First-principles data

| Compound | Symmetry | System | Method | Remark | Ionization potential [eV] | lab value |
|---|---|---|---|---|---|---|
| Mg3SSe2(10-10) | P-3m1 | 6.6 Å thick film | PBEsol | - | 4.23 | - |
| SrLi4CTe | R3m | (11-20) surface, 6.4 Å film | PBEsol | doubtful: the cells may differ in a second way, such as a distortion that only some of them made, so their differences needn't come from the stated change | 2.97 | - |
| LuGaO3(11-20) | R3c | 10.8 Å thick film | PBE | - | 6.54 | - |
| beta-silicon nitride(0001) | - | 7.3 Å thick film | PBEsol | - | 5.83 | - |
| In2AlP2As(010) | Imm2 | 12.4 Å thick film | PBE | - | 5.18 | - |
| WSeTe | - | 2D sheet, biaxially strained in-plane by +1.2% | PBEsol | doubtful | 5.37 | - |
| ordered AlP0.2As0.8(11-20) | R3m | 6.0 Å thick film | PBEsol | - | 5.42 | - |
| MoTe2 (molybdenum ditelluride) | - | 2D sheet | PBE | - | 4.89 | - |
| GaTe (gallium telluride) | - | antimony replacing tellurium in a sheet, site fraction 1/18 | HSE06 | - | 5.45 | - |
| GeSSe | P3m1 | sheet, 1 layer | revPBE+D3(BJ) | doubtful | 6.09 | - |
| chalcopyrite copper gallium diselenide(110) | - | 17.7 Å thick film | r2SCAN | - | 5.20 | - |
| NaYS2 (sodium yttrium sulfide) | R-3m | (11-20) surface, 3.9 Å thick film | r2SCAN | - | 5.85 | - |
| KSn2AsBr2 | P-6m2 | (11-20) surface, 4.2 Å film | SCAN | - | 4.60 | - |
| KAgO2(010) | P2_1/c | 7.4 Å thick film | PBEsol | - | 4.07 | - |
| corundum-type indium(III) oxide(0001) | R-3c | 9.7 Å thick film | HSE06@PBE | - | 7.71 | In2O3 (Ia-3): ionisation energy 8.15 eV |
| ferroelectric orthorhombic hafnia(100) | - | 10.4 Å thick film | HSE06@PBE | - | 8.40 | - |
| zinc-blende gallium nitride(110) | F-43m | 6.4 Å thick film | LDA | - | 6.10 | GaN (P63mc): ionisation energy 7.5 eV (p-type; sum of electron affinity and band gap) |
| WSSe | - | neutral vacant selenium site (site 3 of 3) in a sheet, periodic cell with 27 atoms | PBE | doubtful | 5.53 | - |
| AlB3N4 | P3m1 | (11-20) surface, 6.8 Å film | LAK | - | 5.58 | - |
| PbS (lead(II) sulfide) | P6_3mc | (10-10) surface, 10.7 Å thick film | PBE | - | 4.96 | PbS (Fm-3m): ionisation energy 5 eV (photoemission threshold) |
| CdZnSSe | P3m1 | (11-20) surface, 8.1 Å film | PBE0@PBE | - | 7.05 | - |
| ordered InP0.5Sb0.5(11-20) | P3m1 | 6.7 Å thick film | WC | - | 4.94 | - |
| wurtzite aluminum antimonide(10-10) | - | 15.1 Å thick film | PBE+D2 | - | 4.81 | AlSb (F-43m): ionisation energy 5.2 eV |
| TiAsCl | P3m1 | 2D sheet, 3-layer | rev-vdW-DF2 | doubtful | 5.16 | - |
| TlTaS3(010) | Pnma | 6.9 Å thick film | PBEsol | - | 5.95 | - |
| AlAs (aluminum arsenide) | - | film with its surfaces parallel to the (110) planes, approximately 14 Å thick, with Sb on the outermost As sites | HSE06 | - | 5.20 | - |
| Sc3InAlN5(110) | I4mm | 4.5 Å thick film | PBE | - | 3.81 | - |
| t-barium tetrafluorostannate | - | 2D sheet, 2-layer | rev-vdW-DF2 | - | 5.78 | - |
| ordered W0.5Mo0.5Te2 | Cm | 2D sheet, 1 monolayer | r2SCAN+rVV10 | - | 4.98 | - |
| Si (silicon) | C2/m | (001) surface, slab thickness 7.9 Å, H-passivated | PBE | - | 4.91 | - |
| Ga4TeSeS2 | - | sheet | HSE06 | doubtful | 5.89 | - |
| SnGeSeTe | Pmc2_1 | 2D sheet, 3-layer | LDA | doubtful | 4.60 | - |